MgPb2S4Sn (P2/m, no. 10) | HISS | calculated bandgap 0.19 eV
monoclinic AlNbO4 (C2/m) | HSE06 | calculated bandgap 5.12 eV
AlCd3O6Sc (R3m, no. 160), at 16 GPa | r2SCANh | calculated bandgap 1.75 eV
AsAu2Ca4P (P2/m, no. 10) | HISS | calculated bandgap 0.69 eV
TeAsCl (P63mc) | TASK | calculated bandgap 1.79 eV
As2Ga5N3 (R3m, no. 160) | SCAN+rVV10 | calculated bandgap 0.00 eV
Hf2ZnZr3 (P4/mmm, no. 123) | r2SCAN | calculated bandgap 0.00 eV
CoCr2 (Fd-3m, no. 227), -1.5% biaxial strain in the (111) plane, other dimensions held | HSE06 | calculated bandgap 0.00 eV